DFT results

DFT (LDA) run on Li2ZnSn (space group F-43m) finished: average DOS within approximately ±0.2 eV of the Fermi level = 0.083 states/eV per atom
hybrid DFT (HSE06) run on Al4SiO4 (space group Cmc21) finished: enthalpy of formation = -2.20 eV per atom
hybrid DFT (HSE06) run on SrCF (space group C2/m), -4.5% biaxial strain in the (001) plane, other dimensions held finished: calculated band gap Eg = 4.89 eV
DFT-PBEsol run on Ba₂WAgO₆ (space group C2/m) finished: cell volume per atom = 14.4 Å³ per atom
MS-PBEl run on Cr3Co (space group Pm-3n) finished: enthalpy of formation = 0.19 eV per atom
evGW0@r²SCAN run on La₂ScGaO₆ (space group C2/m) finished: calculated direct band gap = 6.172 eV
DFT-PBEsol run on In2Ga2PSb3 (space group P3m1), -0.8% biaxial strain in the (0001) plane finished: cell volume per atom = 29.0 Å³ per atom
hybrid DFT (HSE06) run on La2Ru3CoPb4 (space group P-4m2) finished: C33 = 150.8 GPa, C44 = 25.53 GPa, Poisson's ratio νH in the Hill approximation = 0.352, polycrystalline longitudinal sound velocity = 3.596 km/s, shear sound speed (polycrystalline) = 1.717 km/s, ΘD (elastic) = 202.0 K